First-principles data

## orthorhombic Ge$_{2}$OSb$_{2}$ (space group Cmc2$_{1}$, orthorhombic)
r2SCAN+D3(BJ) results
heat of formation: -0.27 eV atom⁻¹

## LaYSbO2 (space group I4mm)
MACE-MPA-0 (machine-learned potential) results
heat of formation: -2.79 eV atom⁻¹

## PdAuIn2 (space group Fm-3m)
SCAN results
heat of formation: -0.33 eV atom⁻¹

## tetragonal Au$_{3}$GeY (space group P4mm, tetragonal)
PET-MAD-S 1.6 (machine-learned potential) results
heat of formation: -0.48 eV atom⁻¹